{"formula": "BaSb2B2O7", "sg": "R32", "xc": "SevenNet-l3i5+D3(BJ) (machine-learned potential)", "Voigt–Reuss–Hill shear modulus [GPa]": 29.80, "VRH Young's modulus [GPa]": 79.68, "elastic tensor component C11 [GPa]": 154.9, "elastic tensor component C12 [GPa]": 79.10, "elastic tensor component C13 [GPa]": 47.86, "elastic tensor component C33 [GPa]": 102.2}
{"formula": "Zn6Se5S", "sg": "P31m, #157", "xc": "optB86b-vdW+U", "calculated E_g [eV]": 1.76}
{"formula": "CdCN2", "sg": "R-3m, #166", "case": "(11-20)-plane biaxial strain: +3%, cell clamped out of plane", "xc": "r²SCAN", "average nearest-neighbor distance ⟨d_NN⟩ [Å]": 1.534, "min. Cd–1NN distance [Å]": 2.425, "maximum distance from Cd to its first-shell neighbors [Å]": 2.467}
{"formula": "Y3Ru2Cu", "sg": "P4/mmm, #123", "xc": "GGA-PBEsol", "elastic tensor component C33 [GPa]": 148.4, "elastic tensor component C44 [GPa]": 39.97, "orientationally averaged unscreened plasma frequency [eV]": 4.413, "free-carrier plasma energy in the c direction [eV]": 4.932, "ρ × λ (directional average) [10⁻¹⁶ Ω m²]": 14.84, "in-plane ρ_0 × λ (⊥ c) [10⁻¹⁶ Ω m²]": 17.23}